First-principles data

With DFT-r2SCAN, we obtain for CoLaAs [I4<sub>1</sub>md] (remark: doubtful: a missing or small moment may come from starting with too little spin, or none) a DOS near E<sub>F</sub> (about ±0.2 eV) of 0.995 states/eV per atom, a Voigt–Reuss–Hill shear modulus of 40.00 GPa, an E<sub>VRH</sub> of 106.7 GPa, an elastic stiffness constant C<sub>11</sub> of 152.9 GPa, an elastic stiffness constant C<sub>12</sub> of 76.87 GPa and an elastic stiffness constant C<sub>13</sub> of 84.25 GPa.
Calculations on LiRuO3 [P21/m] with DFT (LDA) yield a volume per atom of 10.9 Å^3/atom.
Calculations on Zn<sub>3</sub>Hg<sub>2</sub>S<sub>4</sub>Se [I-4m2] with MGGAC yield a CBM effective mass of 0.17 m0.
With DFT-PBEsol, we obtain for tetragonal Mg2NaAlTe4 [I-42m, No. 121] a ρ of 3.774 g cm⁻³, a nearest-neighbor distance averaged over all atoms of 2.711 Å, a lattice parameter a of 6.754 Å, a c-axis length of 11.75 Å and a mean distance d<sub>avg</sub> of the 4 nearest atoms from the Na site of 3.023 Å.